Computed values

formula	case	theory	remark	lower limit of the base-10 logarithm of the rate of uptake on TiN(100) relative to that on SiO2 at 150 °C	lower limit of the base-10 logarithm of the rate of uptake on TiN(100) relative to that on SiO2 at 250 °C	upper limit of lg(R_TiN(100)/R_SiO2) at T = 150 °C	upper limit of lg(R_TiN(100)/R_SiO2) at T = 250 °C
clean TiN(100) vs. a-SiO2 with 4.1 OH/nm²	initial uptake of tricarbonyl(1,3-cyclohexadiene)ruthenium after the inhibitor bis(dimethylamino)dimethylsilane (100 Pa; a layer with a one-molecule gap in each cell wherever it stays), P_prec = 10 Pa	transition-state theory on rev-vdW-DF2//r2SCAN+rVV10 (no better than guessing on published processes)	this method missed its lab check on sticking probabilities; first steps on ideal surfaces, not a film's selectivity; one patch of a glass that a learned potential made; the limits are for a further step that takes 1 s or no time; the slab has a lower form; this approach missed its lab check on selectivity; uptake on SiO2 may be too high; uptake on TiN(100) is rough	8.9	8.1	15.4	11.9